Formula; Space group; System; Functional; Remark; Result
La2SiO5; No. 15; conduction-band electrons; r²SCAN + SOC; -; "thermopower at 600 K for a doping level of 1e+18 cm⁻³ -559 uV/K; thermopower at 600 K for a doping level of 1e+19 cm⁻³ -362 uV/K; thermopower at 600 K for a doping level of 1e+20 cm⁻³ -175 uV/K; thermopower at 600 K for a doping level of 1e+21 cm⁻³ -13 uV/K"
AgGaTeS; No. 9; conduction-band electrons; r²SCAN + SOC; -; "thermopower at 600 K for a doping level of 1e+18 cm⁻³ -331 uV/K; thermopower at 600 K for a doping level of 1e+19 cm⁻³ -153 uV/K; thermopower at 600 K for a doping level of 1e+20 cm⁻³ -49 uV/K"
InSnTe; No. 166; conduction-band electrons; r²SCAN + SOC; The undoped crystal's own electrons and holes change the coefficient by 10 μV/K or more up to 10¹⁸ per cm³ at 300 K, up to 10¹⁸ at 600 K and up to 10¹⁹ at 900 K, and the second set's often at heavier doping and lower temperature too. Those values hang on the gap, and on giving electrons and holes the same relaxation time. r2SCAN usually makes a gap too narrow. HSE06 gives these bands a gap of 0.20 eV; "thermopower at 600 K for a doping level of 1e+18 cm⁻³ -79 uV/K; thermopower at 600 K for a doping level of 1e+19 cm⁻³ -137 uV/K; thermopower at 600 K for a doping level of 1e+20 cm⁻³ -142 uV/K"
CdAlSbSe; No. 160; p-type carriers; HSE06 + SOC; -; "thermopower at 600 K for a doping level of 1e+18 cm⁻³ 474 uV/K; thermopower at 600 K for a doping level of 1e+19 cm⁻³ 282 uV/K; thermopower at 600 K for a doping level of 1e+20 cm⁻³ 130 uV/K; thermopower at 600 K for a doping level of 1e+21 cm⁻³ 51 uV/K"